Simulation summary

With r2SCAN+rVV10, we obtain for C10H8N14O10 (No. 2) a hull distance of 553 meV atom⁻¹, an energy of cohesion of 4.65 eV atom⁻¹ and a volumetric mass density of 1.91 g cm⁻³.
With r2SCAN+rVV10, we obtain for TlSrAcBr6 (P-31c) a V/N of 40.0 Å3/atom.
Calculations on Ba8IrAg2 (C2/m) with r2SCAN+rVV10 yield a ρλ along the worst axis of 77.2 ×10⁻¹⁶ Ω m² and a spin polarization P of the electric current of 3 %.
Calculations on C14H10O8 (C2/c) with r2SCAN with spin–orbit coupling yield a spin-orbit-induced spin splitting in the valence band of 0.00 meV, a k-linear spin-splitting coefficient of the valence band of 0.00 eV Å, a conduction band spin-splitting energy of 0.00 meV and a conduction-band spin-splitting constant α of 0.00 eV Å.
With r2SCAN meta-GGA, we obtain for La3CuAg2 (P4/mmm) a hyperbolic spectral bandwidth Δ(ħω) of 0.00 eV and a mean ε2 over 800–2500 nm (interband only, no Drude term) of 23.
With r2SCAN+U+rVV10, we obtain for Cl6CrCuRb (No. 5) a hull distance of 52 meV atom⁻¹ and a volumetric mass density of 2.85 g cm⁻³.
Calculations on Rb4Pt2AsP (Amm2) with r2SCAN+rVV10 yield a total magnetic moment per atom of 0.00 μB/atom.
With r2SCAN meta-GGA, we obtain for Ag3HfZn12 (No. 123) a N(E_F) of 0.23 per eV per atom.
With r2SCAN with spin–orbit coupling, we obtain for Ag2BaF8Ge (No. 10) a spin-orbit-induced spin splitting in the valence band of 0.00 meV, a k-linear spin-splitting coefficient of the valence band of 0.00 eV Å, a conduction band spin-splitting energy of 0.00 meV and a conduction-band spin-splitting constant α of 0.00 eV Å.
With r2SCAN+rVV10, we obtain for Ce2I3N (No. 12) a m_e*[010] of 1.6 m_e, an effective electron mass at 11° to the a direction of 3.6 m_e and an electron effective mass at 11° from c* of 9.9 m_e.
With r2SCAN+rVV10, we obtain for C12H8CdN2O4S (P-421m) a per-atom electron population of the occupied C(2p) states of 2.7, a carbon 2p band centre (filled states only, valence band top at zero) of -5.19 eV, a per-atom electron population of the occupied O(2p) states of 5.0, an oxygen 2p band centre (filled states only, valence band top at zero) of -2.82 eV, a per-atom electron population of the occupied S(3p) states of 1.2 and a sulfur 3p band centre (filled states only, valence band top at zero) of -6.01 eV.
With r2SCAN meta-GGA, we obtain for HfIr4Zn2Zr (No. 123) a reflectance at 450 nm of 42 %, a reflectance at 550 nm of 51 %, a reflectance at 633 nm of 64 % and a reflectance at 650 nm of 64 %.
With r2SCAN meta-GGA, we obtain for AlO4Os (No. 109) an AFM ordering temperature (T_N) of 278 K, a mean-field ordering temperature of 497 K, a Curie–Weiss θ of -611 K, a spin wave (SW) bandwidth W_SW of 115 meV and a highest magnon speed of 38 km/s.
Calculations on Cu3LiO6Ru2 (No. 12) with r2SCAN meta-GGA yield a m_e* of 7.60 m_e.
Calculations on Ca3CuGa3Ge2 (No. 189) with r2SCAN meta-GGA yield a Cu–Ga nearest-neighbor distance of 2.70 Å, a Ga–Ge nearest-neighbor distance of 2.74 Å and a Ca–Cu nearest-neighbor distance of 2.91 Å.
Calculations on Fe2InPt9 (No. 123) with r2SCAN meta-GGA yield an average Bader charge of Fe of 1.06 e, an average Bader charge of Pt of -0.36 e and an average Bader charge of In of 1.12 e.